Crystal  Symmetry  Functional  Result
Cs2H4Pd  P42/mnm, #136  r2SCAN+rVV10  rms displacement along one axis at 0 K (Cs) 0.053 Å; rms displacement along one axis at 0 K (Pd) 0.050 Å; rms displacement along one axis at 0 K (H) 0.155 Å
CaNa2O9P2V  Pnma, #62  r2SCAN+U  rms displacement along one axis at 0 K (Na) 0.065 Å; rms displacement along one axis at 0 K (Ca) 0.049 Å; rms displacement along one axis at 0 K (V) 0.039 Å; rms displacement along one axis at 0 K (P) 0.039 Å; rms displacement along one axis at 0 K (O) 0.058 Å
inverse weberite MnFeF5·2H2O  -  r2SCAN+U  rms displacement along one axis at 0 K (Mn) 0.047 Å; rms displacement along one axis at 0 K (Fe) 0.041 Å; rms displacement along one axis at 0 K (O) 0.082 Å; rms displacement along one axis at 0 K (H) 0.152 Å; rms displacement along one axis at 0 K (F) 0.068 Å
K3O8V  I-42m, #121  r²SCAN  rms displacement along one axis at 0 K (K) 0.067 Å; rms displacement along one axis at 0 K (V) 0.041 Å; rms displacement along one axis at 0 K (O) 0.068 Å
KNdO8W2  C2/m, #12  r²SCAN  rms displacement along one axis at 0 K (K) 0.059 Å; rms displacement along one axis at 0 K (Nd) 0.032 Å; rms displacement along one axis at 0 K (W) 0.028 Å; rms displacement along one axis at 0 K (O) 0.057 Å
ScMnSi  P-62m  r²SCAN  rms displacement along one axis at 0 K (Sc) 0.045 Å; rms displacement along one axis at 0 K (Mn) 0.043 Å; rms displacement along one axis at 0 K (Si) 0.049 Å
Ge2LaRh  Cmcm, #63  r²SCAN  rms displacement along one axis at 0 K (La) 0.036 Å; rms displacement along one axis at 0 K (Rh) 0.037 Å; rms displacement along one axis at 0 K (Ge) 0.043 Å
AgCa2F6  P-1, #2  r²SCAN  rms displacement along one axis at 0 K (Ag) 0.039 Å; rms displacement along one axis at 0 K (Ca) 0.048 Å; rms displacement along one axis at 0 K (F) 0.064 Å
Bi6O20P4Sr  P-1, #2  r²SCAN  rms displacement along one axis at 0 K (Sr) 0.042 Å; rms displacement along one axis at 0 K (Bi) 0.033 Å; rms displacement along one axis at 0 K (P) 0.041 Å; rms displacement along one axis at 0 K (O) 0.061 Å
As4Ba4Hf  P42/nmc, #137  r2SCAN+rVV10  rms displacement along one axis at 0 K (Ba) 0.043 Å; rms displacement along one axis at 0 K (Hf) 0.033 Å; rms displacement along one axis at 0 K (As) 0.048 Å
IrNi2O6Zn  R3, #146  r2SCAN+U  rms displacement along one axis at 0 K (Zn) 0.043 Å; rms displacement along one axis at 0 K (Ni) 0.038 Å; rms displacement along one axis at 0 K (Ir) 0.025 Å; rms displacement along one axis at 0 K (O) 0.053 Å
Ba2Pd(AsO4)2  C2/m  r²SCAN  rms displacement along one axis at 0 K (Ba) 0.039 Å; rms displacement along one axis at 0 K (Pd) 0.036 Å; rms displacement along one axis at 0 K (As) 0.038 Å; rms displacement along one axis at 0 K (O) 0.063 Å
N2Se3Tb4  C2/m, #12  r²SCAN  rms displacement along one axis at 0 K (Tb) 0.032 Å; rms displacement along one axis at 0 K (N) 0.055 Å; rms displacement along one axis at 0 K (Se) 0.043 Å
CuMnNaSe2  P3m1, #156  r²SCAN  rms displacement along one axis at 0 K (Na) 0.074 Å; rms displacement along one axis at 0 K (Cu) 0.059 Å; rms displacement along one axis at 0 K (Mn) 0.051 Å; rms displacement along one axis at 0 K (Se) 0.045 Å
half-Heusler AsCoZr  -  r²SCAN  rms displacement along one axis at 0 K (Zr) 0.033 Å; rms displacement along one axis at 0 K (Co) 0.038 Å; rms displacement along one axis at 0 K (As) 0.036 Å
NiSiV  Pnma, #62  r²SCAN  rms displacement along one axis at 0 K (V) 0.040 Å; rms displacement along one axis at 0 K (Ni) 0.038 Å; rms displacement along one axis at 0 K (Si) 0.044 Å
LiCrSnS4  Imma  r²SCAN  rms displacement along one axis at 0 K (Li) 0.088 Å; rms displacement along one axis at 0 K (Cr) 0.042 Å; rms displacement along one axis at 0 K (Sn) 0.037 Å; rms displacement along one axis at 0 K (S) 0.050 Å
BeLa3S7Sb  P63, #173  r²SCAN  rms displacement along one axis at 0 K (La) 0.039 Å; rms displacement along one axis at 0 K (Be) 0.072 Å; rms displacement along one axis at 0 K (Sb) 0.039 Å; rms displacement along one axis at 0 K (S) 0.055 Å
HfMoO6Ta  P-31c, #163  r2SCAN+U  rms displacement along one axis at 0 K (Hf) 0.029 Å; rms displacement along one axis at 0 K (Ta) 0.027 Å; rms displacement along one axis at 0 K (Mo) 0.031 Å; rms displacement along one axis at 0 K (O) 0.052 Å
AgBS2  I-42d, #122  r²SCAN  rms displacement along one axis at 0 K (Ag) 0.050 Å; rms displacement along one axis at 0 K (B) 0.059 Å; rms displacement along one axis at 0 K (S) 0.048 Å
Cl15CoZr6  Im-3m, #229  r²SCAN  rms displacement along one axis at 0 K (Co) 0.037 Å; rms displacement along one axis at 0 K (Zr) 0.039 Å; rms displacement along one axis at 0 K (Cl) 0.059 Å
Sr4MoO6  C2/c  r2SCAN+U  rms displacement along one axis at 0 K (Sr) 0.040 Å; rms displacement along one axis at 0 K (Mo) 0.032 Å; rms displacement along one axis at 0 K (O) 0.059 Å
As3OSr3Ta  Pnma, #62  r2SCAN+rVV10  rms displacement along one axis at 0 K (Sr) 0.044 Å; rms displacement along one axis at 0 K (Ta) 0.031 Å; rms displacement along one axis at 0 K (As) 0.044 Å; rms displacement along one axis at 0 K (O) 0.057 Å
CaTiO3  P21/c  r²SCAN  rms displacement along one axis at 0 K (Ca) 0.049 Å; rms displacement along one axis at 0 K (Ti) 0.039 Å; rms displacement along one axis at 0 K (O) 0.058 Å
AgFeO8Se2  C2/m, #12  r2SCAN+U  rms displacement along one axis at 0 K (Ag) 0.053 Å; rms displacement along one axis at 0 K (Fe) 0.043 Å; rms displacement along one axis at 0 K (Se) 0.038 Å; rms displacement along one axis at 0 K (O) 0.066 Å
HgIn4Te3  P2/c  r2SCAN+rVV10  rms displacement along one axis at 0 K (Hg) 0.043 Å; rms displacement along one axis at 0 K (In) 0.049 Å; rms displacement along one axis at 0 K (Te) 0.043 Å
Ba4B2ON4  Cmce  r²SCAN  rms displacement along one axis at 0 K (Ba) 0.040 Å; rms displacement along one axis at 0 K (B) 0.061 Å; rms displacement along one axis at 0 K (O) 0.066 Å; rms displacement along one axis at 0 K (N) 0.074 Å
Mg5MnSe6  C2/m, #12  r²SCAN  rms displacement along one axis at 0 K (Mg) 0.062 Å; rms displacement along one axis at 0 K (Mn) 0.052 Å; rms displacement along one axis at 0 K (Se) 0.043 Å
Sr4SeS3  C2/m  r2SCAN+rVV10  rms displacement along one axis at 0 K (Sr) 0.042 Å; rms displacement along one axis at 0 K (Se) 0.043 Å; rms displacement along one axis at 0 K (S) 0.054 Å
Ni2SbZr  P63/mmc, #194  r²SCAN  rms displacement along one axis at 0 K (Ni) 0.045 Å; rms displacement along one axis at 0 K (Zr) 0.036 Å; rms displacement along one axis at 0 K (Sb) 0.034 Å
delafossite AgInO2  R-3m, #166  r²SCAN  rms displacement along one axis at 0 K (Ag) 0.046 Å; rms displacement along one axis at 0 K (In) 0.034 Å; rms displacement along one axis at 0 K (O) 0.053 Å
Hf2K2O5  Pnna, #52  r²SCAN  rms displacement along one axis at 0 K (K) 0.063 Å; rms displacement along one axis at 0 K (Hf) 0.029 Å; rms displacement along one axis at 0 K (O) 0.057 Å